Calculated properties

r²SCAN predicts that monoclinic BiSnF5 [Cm] has an atomic volume of 15.5 Å^3/atom.
r²SCAN gives Sr2CaAg2Al7 [R-3m] an atomic volume of 21.4 Å^3/atom.
r²SCAN gives tetragonal ScTiP [P4/nmm] an atomic volume of 16.6 Å^3/atom.
r²SCAN gives Ba2PdCuAl4 [Amm2] an atomic volume of 24.2 Å^3/atom.
r2SCAN+rVV10 gives trigonal LiLuTeS [P3m1] an atomic volume of 25.2 Å^3/atom.
r2SCAN+U predicts that monoclinic Sr2CrAmO6 [P21/c] has an atomic volume of 13.2 Å^3/atom.
r2SCAN+rVV10 gives tetragonal Y2NiSb4 [P-4m2] an atomic volume of 24.6 Å^3/atom.
r²SCAN predicts that Y3Cu4Zn4 [Immm] has an atomic volume of 18.1 Å^3/atom.
r²SCAN gives La2Pd4CuP3 [P-4m2] an atomic volume of 17.9 Å^3/atom.
r²SCAN predicts that monoclinic Sc2Mo2C3 [C2/m] has an atomic volume of 13.1 Å^3/atom.
r2SCAN+rVV10 predicts that monoclinic AuSn4Se2S [P2/m] has an atomic volume of 24.4 Å^3/atom.
r²SCAN predicts that monoclinic Fe3Al4 [C2/m] has an atomic volume of 13.5 Å^3/atom.
r2SCAN+rVV10 gives C24H30B2N2O2 [P-1] an atomic volume of 8.2 Å^3/atom.
r²SCAN predicts that cubic WNi4Ru [F-43m] has an atomic volume of 11.6 Å^3/atom.
r2SCAN+U predicts that orthorhombic CaFe2O4 [Pmmn] has an atomic volume of 12.2 Å^3/atom.
r²SCAN gives orthorhombic Co5IrAl6 [Cmmm] an atomic volume of 11.8 Å^3/atom.
r²SCAN gives monoclinic La2NiAuZn [P21/m] an atomic volume of 23.0 Å^3/atom.
r²SCAN predicts that orthorhombic Zr2PtSi2 [Immm] has an atomic volume of 16.9 Å^3/atom.
r²SCAN predicts that monoclinic Y3PdGe3 [C2/m] has an atomic volume of 21.4 Å^3/atom.
r²SCAN predicts that Ca2AgGeSi2 [Fmmm] has an atomic volume of 21.9 Å^3/atom.
r2SCAN+rVV10 predicts that triclinic CaBr2·4H2O [P-1] has an atomic volume of 11.3 Å^3/atom.
r²SCAN gives orthorhombic Y3Ir2Si2 [Pbcm] an atomic volume of 20.5 Å^3/atom.
r²SCAN predicts that triclinic Mn24Co5 [P1] has an atomic volume of 13.4 Å^3/atom.
r²SCAN gives monoclinic IrAu2Zn6 [C2/m] an atomic volume of 14.5 Å^3/atom.